Computed values

Crystal; Space group; System; Functional; Result
orthorhombic CoWP(112) surface; Pnma; no spin; r2SCAN; work function 4.8 eV
monoclinic InCd₅Cu₂S₈; P2; -; r2SCAN; bulk modulus 65 GPa